DFT results

When ordered Si0.25Ge0.75O2 [C2] is calculated with PBEsol (remark: doubtful: it includes the strain energy of another functional's geometry), the formation energy referenced to the P41212 phases of GeO2 and SiO2 is 7.975 meV/atom.